Compound, Symmetry, Theory, Elastic Debye temperature [K]
CdHgSSe, Pmm2, r²SCAN+rVV10, 162.4